Formula & Space group & System & Method & Remark & Result \\
\hline
iron trigallide & P4_2/mnm & - & DFT-LDA & - & calculated widest gap near the Fermi level 0.380 eV; calculated gap between filled and empty levels 0.380 eV \\
lithium platinate & C2/m & - & r2SCAN meta-GGA & - & shortest distance between two atoms 2.026 Å \\
(100)-oriented Ag2BeSnTe4 surface & I-42m & 12.1-Å-thick slab & SOGGA & - & ionization potential 4.87 eV \\
CuNi3Sn2Sb & Cm & (010) surface, 9.9 Å film & BEEF-vdW & - & density of states within about 0.2 eV of the Fermi level 0.604 states/eV per atom \\
(100)-oriented MgRh2Zn2 surface & P4/mbm & 6.9-Å-thick slab & r2SCAN meta-GGA & - & density of states within about 0.2 eV of the Fermi level 0.453 states/eV per atom \\
Ta2Mo3 & R-3m & - & HSEsol & - & density of states within about 0.4 eV of the Fermi level 0.397 states/eV per atom \\
(100)-oriented Ge2NiPd2Ru surface & P4_2/nmc & 5.5-Å-thick slab & r2SCAN meta-GGA & - & mean distance to the nearest neighbour 2.421 Å; distance between the film's outermost nuclei 3.828 Å; shortest distance between two atoms 2.371 Å \\
(11-20)-oriented CoCuIn3 surface & P3m1 & 8.8-Å-thick slab & HSE06 hybrid DFT & - & work function 4.32 eV \\
Al2Co3GaMn3Ta3 & Imm2 & - & DFT (PBEsol) & - & transverse speed of sound in a polycrystal 3.370 km/s; elastic Debye temperature 478.9 K \\
(100)-oriented RhRu5 surface & C2/m & 12.3-Å-thick slab & HSE06 hybrid DFT & doubtful: it includes the strain energy of another functional's geometry & surface energy 3.46 J/m² \\
Cu2HfSe4Tl2 & C2/m & neutral Cu monovacancy, 27-atom supercell, elemental reference states & DFT (PBEsol) & - & defect formation energy 0.51 eV \\
H-phase AlNTi2 & - & N-site F, on 1 of 8 sublattice sites & DFT-LDA & doubtful: it includes the strain energy of another functional's geometry & substitution energy 1.65 eV \\
Ca2H3Br & P-3m1 & (10-10) surface, 10.0 Å film & DFT (PBEsol) & - & surface energy 0.97 J/m² \\
(010)-oriented La2RhSn4 surface & Amm2 & 11.5-Å-thick slab & DFT (PBEsol) & doubtful: the cell's symmetry or starting geometry may have kept it from a lower structure & surface energy 1.15 J/m² \\
PtSe2Te2Zr & P-3m1 & neutral Te monovacancy, 24-atom supercell, elemental reference states & r2SCAN+SOC & doubtful: it includes the strain energy of another functional's geometry & defect formation energy 1.46 eV \\
Ag12AlSn3 & P4/mmm & - & PET-OMAD-S (machine-learned potential) & - & energy of formation -0.04 eV per atom \\
Co4ZnGa3 & P4/mmm & - & PET-OMat-S (machine-learned potential) & without LO-TO splitting & top optical phonon 257 cm⁻¹ \\
Ag2CuSSe3Ta & Cm & - & mBJ & - & mean electron mass 1.38 electron masses \\
HfZr3S4Se4 & P3m1 & neutral Se vacancy (next to 1 Hf and 2 Zr), 36-atom cell & r2SCAN+D3(BJ) & - & mean outward shift of the defect site's first shell of neighbours 0.351 Å; largest shift of a host atom 0.356 Å \\
AgAs5Ba8 & I-4 & - & SevenNet-l3i5 (machine-learned potential) & - & bulk modulus 21 GPa \\
BiNb2Pd9 & P4/mmm & Nb-site W, on 1 of 4 sublattice sites & HSE12s & - & density of states within about 0.4 eV of the Fermi level 0.525 states/eV per atom \\
M'-lutetium tantalate & P2/c & Lu-site Na, on 1 of 4 sublattice sites & mBEEF & doubtful: it includes the strain energy of another functional's geometry & substitution energy 9.25 eV \\
(110)-oriented AuCa2Pd surface & Fm-3m & 12.5-Å-thick slab & HISS+SOC & doubtful & density of states within about 0.2 eV of the Fermi level 0.398 states/eV per atom \\
Pt2ZnGe2 & - & (11-20) film, about 9 Å thick (on the ordered crystal's own axes) & HSE06 hybrid DFT & - & density of states within about 0.2 eV of the Fermi level 0.212 states/eV per atom \\
Ge6Nb2Ta & C222 & - & DFT (PBEsol) & - & energy of formation -0.41 eV per atom \\
ScYZn6 & P4/mmm & Zn-site Au (next to 2 Sc, 2 Y and 10 Zn), on 1 of 24 sublattice sites & DFT-LDA & - & density of states within about 0.4 eV of the Fermi level 0.293 states/eV per atom \\
Ca3IrAl3Si2 & P-62m & (10-10) surface, 5.9 Å film & PET-OMAD-S (machine-learned potential) & - & surface energy 1.16 J/m² \\
Cu2MgO14P4Zn & C2 & - & r2SCAN meta-GGA & - & hole mass (harmonic mean over directions) 2.032 m_e \\
(010)-oriented Co3Fe4Ni2Pt surface & Amm2 & 7.2-Å-thick slab & r2SCAN meta-GGA & - & density of states within about 0.2 eV of the Fermi level 0.806 states/eV per atom; spin polarisation near the Fermi level -65.09 %; largest spin moment on one atom 3.148 μB \\
Ba2CdS3 & Pnma & - & GW (G0W0@PBEsol) & - & calculated widest gap near the Fermi level 3.075 eV; calculated gap between filled and empty levels 3.075 eV \\
(110)-oriented AlCoHfIr surface & F-43m & 6.5-Å-thick slab & DFT (PBEsol) & - & mean distance to the nearest neighbour 2.575 Å; distance between the film's outermost nuclei 4.460 Å; shortest distance between two atoms 2.466 Å \\
CoNi & P-6m2 & Au substituting for Ni, 8.33% Au & PBEsol+DMFT & - & largest lasting moment of a d shell in the paramagnet 1.000 μB; largest instantaneous moment of a d shell 1.674 μB \\